{"compound": "triclinic CuIn₂GeO₆", "space_group": "P1, no. 1", "method": "r2SCAN+U", "energy above the convex hull [meV/atom]": 66, "crystallographic density Dx [g/cm³]": 6.91}